Simulation summary

Calculations on Ti impurity at a Σ19 [1$\bar{1}$0](331) symmetric tilt GB in fcc Cu (one impurity atom per 1.11 nm²) with DFT-PBEsol (remark: only its sign in r2SCAN was checked against measurements) yield a Rice-Wang ΔW$_{sep}$ per solute, most favorable free-surface site on either side of the fracture (< 0 embrittling) of 0.08 eV. With DFT-r2SCAN, we obtain for Sn at the Σ13 (510) symmetric tilt grain boundary about [001] in bcc Mo (one impurity atom per 0.76 nm²) (remark: only its sign was checked against measurements) a Rice-Wang ΔW$_{sep}$ per solute, most favorable free-surface site on either side of the fracture (< 0 embrittling) of -1.76 eV and an areal change in separation energy caused by the solute, for the most favorable site on either fracture surface of -0.37 J/m^2.